Relaxed structures from a DFT study of these cases, among others:
- the reaction 1/2 N2(g) → N(surface) on initially bare Ir(111), after adsorbing 1.3 N per nm²
- the reaction N(g) → N(surface) on initially bare Ir(111), after adsorbing 1.3 N per nm²
- the reaction NH3(g) → N(surface) + 3/2 H2(g) on initially bare Ir(111), after adsorbing 1.3 N per nm²
- the removal of one surface atom as Ir(g) on initially bare Ir(111), after adsorbing 1.3 N per nm²
- the removal of one surface atom as Ir(g) on bare Ir(111)
- the reaction 1/2 N2(g) → N(surface) on initially bare Ir(111), after adsorbing 3.9 N per nm²
- the reaction N(g) → N(surface) on initially bare Ir(111), after adsorbing 3.9 N per nm²
- the reaction NH3(g) → N(surface) + 3/2 H2(g) on initially bare Ir(111), after adsorbing 3.9 N per nm²

They can include metastable forms and reference structures, such as a clean host or a free molecule. Learned potentials proposed many of the starting structures, and made any amorphous part.

The surface at one coverage (Ir60N), relaxed in r2SCAN+rVV10 with the first 24 atoms held:
61
Lattice="9.3909 0 0 -4.6954 8.1327 0 0 0 28" pbc="T T F"
Ir 3.13 0 2
Ir 7.826 0 2
Ir 0.783 1.356 2
Ir 5.478 1.356 2
Ir -1.565 2.711 2
Ir 3.13 2.711 2
Ir 0.783 4.066 2
Ir 5.478 4.066 2
Ir -1.565 5.422 2
Ir 3.13 5.422 2
Ir -3.913 6.777 2
Ir 0.783 6.777 2
Ir 1.565 0 4.213
Ir 6.261 0 4.213
Ir -0.783 1.356 4.213
Ir 3.913 1.356 4.213
Ir 1.565 2.711 4.213
Ir 6.261 2.711 4.213
Ir -0.783 4.066 4.213
Ir 3.913 4.066 4.213
Ir -3.13 5.422 4.213
Ir 1.565 5.422 4.213
Ir -0.783 6.777 4.213
Ir 3.913 6.777 4.213
Ir -0.001 0.004 6.417
Ir 2.344 1.353 6.417
Ir 7.044 1.353 6.419
Ir 0.003 2.709 6.417
Ir 4.692 2.704 6.412
Ir -2.341 4.066 6.412
Ir 2.345 4.066 6.419
Ir 0.003 5.423 6.417
Ir 4.692 5.428 6.412
Ir -2.346 6.78 6.419
Ir 2.344 6.779 6.417
Ir -0.001 8.128 6.417
Ir 7.822 0.007 8.612
Ir 0.783 1.356 8.632
Ir 5.473 1.37 8.636
Ir 3.145 2.714 8.636
Ir 7.815 2.723 8.637
Ir 0.791 4.066 8.612
Ir 5.478 4.066 8.572
Ir -1.575 5.411 8.636
Ir 3.146 5.419 8.637
Ir 0.783 6.778 8.632
Ir 5.473 6.764 8.636
Ir -1.569 8.126 8.613
Ir 1.565 0.003 10.801
Ir 3.884 1.305 10.787
Ir -0.78 1.356 10.801
Ir 1.564 2.71 10.801
Ir -0.723 4.067 10.788
Ir 1.564 5.425 10.801
Ir -0.78 6.778 10.801
Ir 3.883 6.83 10.788
Ir 1.565 8.131 10.801
Ir 6.292 2.657 10.864
Ir 3.851 4.067 10.864
Ir -3.098 5.477 10.865
N 5.479 4.067 11.925

The surface at one coverage (Ir60N3), relaxed in r2SCAN+rVV10 with the first 24 atoms held:
63
Lattice="9.3909 0 0 -4.6954 8.1327 0 0 0 28" pbc="T T F"
Ir 3.13 0 2
Ir 7.826 0 2
Ir 0.783 1.356 2
Ir 5.478 1.356 2
Ir -1.565 2.711 2
Ir 3.13 2.711 2
Ir 0.783 4.066 2
Ir 5.478 4.066 2
Ir -1.565 5.422 2
Ir 3.13 5.422 2
Ir -3.913 6.777 2
Ir 0.783 6.777 2
Ir 1.565 0 4.213
Ir 6.261 0 4.213
Ir -0.783 1.356 4.213
Ir 3.913 1.356 4.213
Ir 1.565 2.711 4.213
Ir 6.261 2.711 4.213
Ir -0.783 4.066 4.213
Ir 3.913 4.066 4.213
Ir -3.13 5.422 4.213
Ir 1.565 5.422 4.213
Ir -0.783 6.777 4.213
Ir 3.913 6.777 4.213
Ir 4.705 0.001 6.415
Ir 2.357 1.359 6.4
Ir 7.043 1.354 6.42
Ir -0.006 2.703 6.416
Ir 4.703 2.712 6.426
Ir 2.353 4.073 6.41
Ir 7.039 4.061 6.427
Ir -0.008 5.416 6.4
Ir 4.69 5.429 6.403
Ir -2.357 6.776 6.41
Ir 2.35 6.777 6.425
Ir 4.694 8.13 6.426
Ir 3.131 0.005 8.559
Ir 5.472 1.347 8.631
Ir 0.789 1.369 8.633
Ir -1.554 2.712 8.631
Ir 3.115 2.711 8.639
Ir 0.778 4.069 8.559
Ir 5.483 4.058 8.592
Ir -1.557 5.436 8.639
Ir 3.119 5.416 8.632
Ir -3.901 6.785 8.633
Ir 0.768 6.779 8.633
Ir 3.132 8.13 8.603
Ir 1.55 2.719 10.846
Ir 3.96 4.062 10.782
Ir 6.242 5.379 10.783
Ir 3.948 6.718 10.799
Ir -0.779 6.795 10.847
Ir 1.476 0.008 10.859
Ir 6.285 0.001 10.899
Ir 8.598 1.335 10.898
Ir 3.896 1.416 10.859
Ir 6.261 2.715 10.913
Ir -0.824 4.112 10.86
Ir 1.604 5.505 10.86
N 3.093 0.026 11.951
N 0.781 4.114 11.952
N 7.045 1.356 12.09

The surface at one coverage (Ir60N4), relaxed in r2SCAN+rVV10 with the first 24 atoms held:
64
Lattice="9.3909 0 0 -4.6954 8.1327 0 0 0 28" pbc="T T F"
Ir 3.13 0 2
Ir 7.826 0 2
Ir 0.783 1.356 2
Ir 5.478 1.356 2
Ir -1.565 2.711 2
Ir 3.13 2.711 2
Ir 0.783 4.066 2
Ir 5.478 4.066 2
Ir -1.565 5.422 2
Ir 3.13 5.422 2
Ir -3.913 6.777 2
Ir 0.783 6.777 2
Ir 1.565 0 4.213
Ir 6.261 0 4.213
Ir -0.783 1.356 4.213
Ir 3.913 1.356 4.213
Ir 1.565 2.711 4.213
Ir 6.261 2.711 4.213
Ir -0.783 4.066 4.213
Ir 3.913 4.066 4.213
Ir -3.13 5.422 4.213
Ir 1.565 5.422 4.213
Ir -0.783 6.777 4.213
Ir 3.913 6.777 4.213
Ir 9.387 0.002 6.432
Ir 2.339 1.36 6.414
Ir 7.047 1.353 6.432
Ir -0.006 2.701 6.409
Ir 4.699 2.717 6.386
Ir -2.339 4.061 6.414
Ir 2.344 4.068 6.432
Ir 0.004 5.419 6.432
Ir 4.686 5.426 6.414
Ir -2.344 6.783 6.386
Ir 2.342 6.767 6.409
Ir 0.008 8.127 6.414
Ir 7.826 0.001 8.599
Ir 0.791 1.347 8.629
Ir 5.46 1.353 8.628
Ir 3.137 2.694 8.628
Ir 7.814 2.715 8.629
Ir 0.783 4.067 8.599
Ir 5.477 4.065 8.556
Ir -1.583 5.419 8.628
Ir 3.139 5.414 8.629
Ir 0.771 6.781 8.629
Ir 5.485 6.761 8.628
Ir -1.566 8.131 8.556
Ir 3.903 1.339 10.839
Ir 6.257 2.639 10.849
Ir 3.852 4.027 10.849
Ir 6.251 5.405 10.839
Ir -0.787 6.705 10.849
Ir -3.191 8.093 10.849
Ir 6.296 0.021 10.892
Ir -0.748 1.416 10.895
Ir 1.565 2.752 10.892
Ir -0.747 4.087 10.892
Ir 1.6 5.482 10.895
Ir 3.913 6.818 10.892
N 5.453 4.023 11.948
N -1.59 8.089 11.948
N 0.021 2.746 12.103
N 2.368 6.813 12.103

The surface at one coverage (Ir60N6), relaxed in r2SCAN+rVV10 with the first 24 atoms held:
66
Lattice="9.3909 0 0 -4.6954 8.1327 0 0 0 28" pbc="T T F"
Ir 3.13 0 2
Ir 7.826 0 2
Ir 0.783 1.356 2
Ir 5.478 1.356 2
Ir -1.565 2.711 2
Ir 3.13 2.711 2
Ir 0.783 4.066 2
Ir 5.478 4.066 2
Ir -1.565 5.422 2
Ir 3.13 5.422 2
Ir -3.913 6.777 2
Ir 0.783 6.777 2
Ir 1.565 0 4.213
Ir 6.261 0 4.213
Ir -0.783 1.356 4.213
Ir 3.913 1.356 4.213
Ir 1.565 2.711 4.213
Ir 6.261 2.711 4.213
Ir -0.783 4.066 4.213
Ir 3.913 4.066 4.213
Ir -3.13 5.422 4.213
Ir 1.565 5.422 4.213
Ir -0.783 6.777 4.213
Ir 3.913 6.777 4.213
Ir 0.003 0.005 6.421
Ir 4.697 0.011 6.419
Ir 2.349 1.355 6.425
Ir 7.053 1.361 6.412
Ir 0.011 2.708 6.402
Ir 4.687 2.714 6.424
Ir 2.341 4.058 6.416
Ir 7.033 4.072 6.394
Ir -0.006 5.436 6.392
Ir 4.691 5.416 6.421
Ir -2.356 6.785 6.413
Ir 2.35 6.793 6.406
Ir 0.783 1.365 8.59
Ir 5.478 1.351 8.601
Ir -1.56 2.729 8.593
Ir 3.123 2.717 8.613
Ir 0.781 4.092 8.629
Ir 5.488 4.073 8.622
Ir -1.557 5.427 8.556
Ir 3.123 5.429 8.59
Ir -3.911 6.778 8.638
Ir 0.781 6.77 8.581
Ir 3.125 8.131 8.608
Ir -1.562 8.122 8.653
Ir -3.091 5.402 10.833
Ir 1.55 8.11 10.841
Ir 8.523 1.331 10.881
Ir 6.256 2.639 10.865
Ir 1.541 2.714 10.896
Ir -0.752 3.942 10.851
Ir 3.973 4.049 10.944
Ir 1.607 5.365 10.923
Ir -0.793 6.771 10.912
Ir 1.593 0.015 10.996
Ir 3.886 1.353 10.982
Ir 3.987 6.778 10.963
N -1.582 5.255 11.992
N 0.824 6.837 12.044
N 9.313 0.088 12.121
N 4.822 2.707 12.136
N 3.197 5.407 12.106
N 2.278 1.485 12.154

The surface at one coverage (Ir60N9), relaxed in r2SCAN+rVV10 with the first 24 atoms held:
69
Lattice="9.3909 0 0 -4.6954 8.1327 0 0 0 28" pbc="T T F"
Ir 3.13 0 2
Ir 7.826 0 2
Ir 0.783 1.356 2
Ir 5.478 1.356 2
Ir -1.565 2.711 2
Ir 3.13 2.711 2
Ir 0.783 4.066 2
Ir 5.478 4.066 2
Ir -1.565 5.422 2
Ir 3.13 5.422 2
Ir -3.913 6.777 2
Ir 0.783 6.777 2
Ir 1.565 0 4.213
Ir 6.261 0 4.213
Ir -0.783 1.356 4.213
Ir 3.913 1.356 4.213
Ir 1.565 2.711 4.213
Ir 6.261 2.711 4.213
Ir -0.783 4.066 4.213
Ir 3.913 4.066 4.213
Ir -3.13 5.422 4.213
Ir 1.565 5.422 4.213
Ir -0.783 6.777 4.213
Ir 3.913 6.777 4.213
Ir 0.009 0.016 6.392
Ir 2.35 1.366 6.413
Ir 7.046 1.351 6.407
Ir 0.007 2.718 6.413
Ir 4.703 2.703 6.413
Ir 2.35 4.07 6.407
Ir 7.046 4.056 6.413
Ir -0.01 5.425 6.413
Ir 4.705 5.405 6.392
Ir -2.353 6.777 6.407
Ir 2.328 6.778 6.391
Ir -0.011 8.13 6.413
Ir 0.779 1.35 8.599
Ir 5.49 1.352 8.615
Ir 3.127 2.724 8.615
Ir 7.823 2.699 8.616
Ir 0.795 4.07 8.615
Ir 5.474 4.073 8.599
Ir -1.574 5.431 8.615
Ir 3.138 5.436 8.586
Ir 0.79 6.778 8.599
Ir 5.462 6.778 8.587
Ir -1.574 8.125 8.616
Ir 3.139 8.119 8.587
Ir 6.266 0.039 10.923
Ir 8.574 1.371 10.923
Ir 3.878 4.051 10.922
Ir -3.099 5.446 10.923
Ir 1.569 5.384 10.922
Ir 3.913 6.777 10.943
Ir -3.099 8.111 10.923
Ir 3.914 1.357 10.976
Ir 1.522 2.637 10.958
Ir 6.218 2.787 10.957
Ir -0.782 4.068 10.976
Ir -0.695 6.779 10.957
N 7.788 0.067 12.13
N 3.092 5.356 12.129
N -3.836 6.778 12.13
N 2.299 1.303 12.176
N -0.021 2.642 12.176
N 4.675 2.782 12.177
N 6.994 4.121 12.177
N 0.072 5.44 12.177
N 0.072 8.117 12.177

The surface at one coverage (Ir60N9), relaxed in r2SCAN+rVV10 with the first 24 atoms held:
69
Lattice="9.3909 0 0 -4.6954 8.1327 0 0 0 28" pbc="T T F"
Ir 3.13 0 2
Ir 7.826 0 2
Ir 0.783 1.356 2
Ir 5.478 1.356 2
Ir -1.565 2.711 2
Ir 3.13 2.711 2
Ir 0.783 4.066 2
Ir 5.478 4.066 2
Ir -1.565 5.422 2
Ir 3.13 5.422 2
Ir -3.913 6.777 2
Ir 0.783 6.777 2
Ir 1.565 0 4.213
Ir 6.261 0 4.213
Ir -0.783 1.356 4.213
Ir 3.913 1.356 4.213
Ir 1.565 2.711 4.213
Ir 6.261 2.711 4.213
Ir -0.783 4.066 4.213
Ir 3.913 4.066 4.213
Ir -3.13 5.422 4.213
Ir 1.565 5.422 4.213
Ir -0.783 6.777 4.213
Ir 3.913 6.777 4.213
Ir 2.344 1.349 6.397
Ir 7.039 1.357 6.4
Ir -0.004 2.705 6.397
Ir 4.686 2.726 6.409
Ir 2.349 4.068 6.429
Ir 7.04 4.069 6.41
Ir 0.017 5.421 6.409
Ir 4.69 5.425 6.414
Ir -2.344 6.774 6.4
Ir 2.354 6.774 6.414
Ir 0.004 8.131 6.41
Ir 4.692 8.126 6.423
Ir 3.134 0.007 8.583
Ir 7.828 0.017 8.628
Ir 0.785 1.36 8.581
Ir 5.47 1.357 8.587
Ir -1.561 2.717 8.583
Ir 3.119 2.7 8.625
Ir 5.486 4.05 8.635
Ir 0.778 4.051 8.625
Ir -1.56 5.416 8.587
Ir 3.125 5.413 8.607
Ir -3.9 6.787 8.628
Ir 0.764 6.776 8.635
Ir 1.541 0.013 10.894
Ir -0.759 1.341 10.895
Ir 3.959 1.351 10.947
Ir 6.292 2.683 10.868
Ir -0.809 4.104 10.946
Ir 3.963 4.093 10.949
Ir 6.192 5.449 10.912
Ir 1.563 5.478 10.949
Ir -0.822 6.79 10.868
Ir 1.623 8.086 10.912
Ir 1.596 2.763 11.037
Ir 3.909 6.77 10.968
N 0.746 1.291 12.141
N 5.575 1.304 12.109
N 7.805 2.677 12.106
N -1.658 5.48 12.109
N -1.584 8.098 12.106
N 3.228 2.783 12.166
N 0.796 4.187 12.166
N 4.711 5.423 12.208
N 2.341 6.791 12.208

The surface at one coverage (Ir60N12), relaxed in r2SCAN+rVV10 with the first 24 atoms held:
72
Lattice="9.3909 0 0 -4.6954 8.1327 0 0 0 28" pbc="T T F"
Ir 3.13 0 2
Ir 7.826 0 2
Ir 0.783 1.356 2
Ir 5.478 1.356 2
Ir -1.565 2.711 2
Ir 3.13 2.711 2
Ir 0.783 4.066 2
Ir 5.478 4.066 2
Ir -1.565 5.422 2
Ir 3.13 5.422 2
Ir -3.913 6.777 2
Ir 0.783 6.777 2
Ir 1.565 0 4.213
Ir 6.261 0 4.213
Ir -0.783 1.356 4.213
Ir 3.913 1.356 4.213
Ir 1.565 2.711 4.213
Ir 6.261 2.711 4.213
Ir -0.783 4.066 4.213
Ir 3.913 4.066 4.213
Ir -3.13 5.422 4.213
Ir 1.565 5.422 4.213
Ir -0.783 6.777 4.213
Ir 3.913 6.777 4.213
Ir 4.694 0 6.403
Ir 9.389 0 6.403
Ir 2.349 1.355 6.426
Ir 7.045 1.355 6.426
Ir -0.001 2.711 6.403
Ir 4.694 2.711 6.403
Ir -2.346 4.066 6.426
Ir 2.349 4.066 6.426
Ir -0.001 5.422 6.403
Ir 4.694 5.422 6.403
Ir -2.346 6.777 6.426
Ir 2.349 6.777 6.426
Ir 3.132 0 8.609
Ir 7.827 0 8.609
Ir 0.776 1.355 8.599
Ir 5.472 1.355 8.599
Ir -1.564 2.711 8.609
Ir 3.132 2.711 8.609
Ir 0.776 4.066 8.599
Ir 5.472 4.066 8.599
Ir -1.564 5.422 8.609
Ir 3.132 5.422 8.609
Ir 0.776 6.777 8.599
Ir 5.472 6.777 8.599
N 3.446 -0.001 10.549
N 8.141 -0.001 10.549
N -1.25 2.71 10.549
N 3.446 2.71 10.549
N -1.25 5.421 10.549
N 3.446 5.421 10.549
Ir 0.044 1.355 11.215
Ir 4.739 1.355 11.215
Ir 0.044 4.066 11.215
Ir 4.739 4.066 11.215
Ir 0.044 6.777 11.215
Ir 4.739 6.777 11.215
Ir 2.275 0 12.114
Ir 6.97 0 12.115
Ir 2.275 2.711 12.115
Ir 6.97 2.711 12.114
Ir -2.421 5.421 12.115
Ir 2.275 5.421 12.114
N 1.108 1.355 12.851
N 5.803 1.355 12.851
N 1.108 4.066 12.851
N 5.803 4.066 12.851
N -3.588 6.777 12.851
N 1.108 6.777 12.851
